Simulation summary

We ran DFT-r2SCAN on V3B4 [Immm] and found that its net magnetic moment μ is 0.00 μ_B/atom.
When trigonal Ir₅NiSi₄ [P3m1] is calculated with DFT-r2SCAN, the net magnetic moment μ is 0.00 μ_B/atom.
We ran r²SCAN+rVV10 on orthorhombic AlCaNi₂O₆ [Ama2] (remark: the magnetic order is undecided) and found that its net magnetic moment μ is 0.00 μ_B/atom.
We ran r²SCAN+U+rVV10 on monoclinic BMgMnO₄ [P2₁/c] and found that its net magnetic moment μ is 0.00 μ_B/atom.
When cubic O₆TcTl₂U [Fm-3m] is calculated with DFT-r2SCAN, the net magnetic moment μ is 0.00 μ_B/atom.
We ran DFT-PBE on hexagonal LuO₂Tl [P6₃/mmc] and found that its net magnetic moment μ is 0.00 μ_B/atom.
When orthorhombic AgMgP [Fddd] is calculated with r²SCAN+rVV10, the net magnetic moment μ is 0.00 μ_B/atom.
We ran r²SCAN+rVV10 on trigonal Br₂MgPtTe₂ [P-3m1] and found that its net magnetic moment μ is 0.00 μ_B/atom.
When cubic P₁₂Ru₄Th [Im-3] is calculated with DFT-HSE06, the net magnetic moment μ is 0.00 μ_B/atom.
When A15 PdV₃ [Pm-3n] is calculated with DFT-PBE, the net magnetic moment μ is 0.00 μ_B/atom.
We ran DFT-PBE on PbReO4Cl [Pmn21] and found that its net magnetic moment μ is 0.00 μ_B/atom.
We ran DFT-r2SCAN on cubic Co₂CsF₆ [Fd-3m] and found that its net magnetic moment μ is 0.00 μ_B/atom.